According to PBE+D3(BJ), Nb2Mo2SSe7 in P3m1, trigonal (uniaxially strained by +1.6% along [1-100]) has an electronic DOS in a window of about ±0.4 eV centered on the Fermi energy of 0.383 states/eV per atom, a ΔE vs. the undeformed cell of 2.290 meV/atom and a stress along the uniaxial loading direction (positive for tension) of 2.390 GPa.

At the PET-MAD-S 1.6 (machine-learned potential) level, a 2D form of PbSnO2 (biaxial in-plane strain ε = +2%) (remark: without LO-TO splitting) shows a highest optical phonon frequency at Γ of 480 cm⁻¹.

At the LDA level, ZrTe2 in P-3m1 (+2% biaxial strain in the (0001) plane) shows an electronic DOS in a window of about ±0.2 eV centered on the Fermi energy of 0.304 states/eV per atom, an average Fermi velocity of 4.787 10⁵ m/s, a ΔE vs. the undeformed cell of 6.359 meV/atom and an average in-plane stress (tensile positive) of 1.821 GPa.

At the PET-MAD-S 1.6 (machine-learned potential) level, ZrNiAl-type HfRuP ((11-20) in-plane biaxial strain of -3%) shows a cell volume per atom of 14.4 A^3/atom.